DFT results

VHfSi2 [R-3m], in the unit cell of HfTaSi2 by DFT-PBE => electronic density of states near the Fermi level (within about 0.2 eV) 0.767 states/eV per atom, average Fermi velocity 2.857 10⁵ m/s